Calculated properties

WReS4 (tungsten rhenium sulfide) [P-6m2] was studied in r2SCAN+rVV10, where its magnetic moment per atom equals 0.1 Bohr magnetons per atom.
Within rSCAN, the Cu-Co compound Cu3Co [Pmm2] is found to have a DOS within ~0.2 eV of E_F of 0.486 states/eV per atom, a Fermi velocity averaged over the Fermi surface of 4.500 10⁵ m/s, a spin polarisation of the electronic states near the Fermi level of -42.46 % and a largest single-site spin moment (m_max) of 1.871 Bohr magnetons.
Within MACE-MPA-0 (machine-learned potential), Bi4 Br1 O4 P1 [C2/m] (remark: without LO-TO splitting) is found to have a maximum zone-center phonon frequency (no LO-TO splitting) of 488 1/cm.
manganese silicon nitride (MnSiN2) [Pna21] ((010) plane strained biaxially by +1%) was studied in LDA, where its magnetic moment per atom equals 0.0 Bohr magnetons per atom.
YAl2Si2 [P-3m1] (+2.4% uniaxial strain along [1-100], other dimensions held) was studied in r2SCAN, where its DOS within ~0.2 eV of E_F equals 0.300 states/eV per atom, its strain energy per atom equals 4.920 meV atom⁻¹ and its uniaxial stress σ (positive in tension) equals 3.271 GPa.
Within PBE, HgZnSe2 [R3m] is found to have a lowest zone-center optical phonon frequency (negative if imaginary) of 25.75 1/cm.
InMnBr3 (indium manganese bromide) [R3m] was studied in PBEsol (remark: not the ground state), where its calculated density equals 4.676 g/cc, its avg. NN distance r_NN equals 2.710 Å, its length of lattice vector a equals 7.391 Å, its c-axis lattice parameter equals 9.220 Å and its average Br-site bond length (2 nearest neighbors) equals 2.632 Å.
Mo2Se3Te [P3m1] (+1.2% biaxial strain in the (0001) plane) was studied in GLLB-SC (remark: doubtful), where its effective mass of electrons equals 0.69 mₑ.
ZrTa2C2Si [P-3m1] was studied in PBE (remark: doubtful: it includes the strain energy of another functional's geometry), where its E_form equals -0.6 eV per atom.
As1 Ge2 P3 Zn2 [C2] (external pressure of 4.5 GPa) was studied in PBE (remark: doubtful), where its effective mass of electrons equals 0.23 mₑ.
As measured, H2O (ice, P63/mmc) has a formation enthalpy of -70.4 kcal/mol (273 K, at 0 C, from gaseous H2 and O2). Within rev-vdW-DF2, H2O [P42nm] is found to have an E_form of -1.0 eV per atom.
Within MACE-MPA-0 (machine-learned potential), the Er-Zn compound ErZn5 [P6/mmm] (-1% [0001] uniaxial strain) is found to have a strain energy per atom of 0.744 meV atom⁻¹ and a uniaxial stress σ (positive in tension) of -1.440 GPa.